DFT results

solid Al2Mg(acac)4(OiPr)4, molecular crystal, space group Ccce, 2 formula units per primitive cell by rev-vdW-DF2 → mean r(Al–O) 1.904 Å, mean r(Mg–O) 1.952 Å, mean bridged Al-Mg distance 2.919 Å, closest intermolecular H···H contact 2.11 Å, smallest intermolecular C–H separation 2.77 Å, closest intermolecular C···C contact 3.36 Å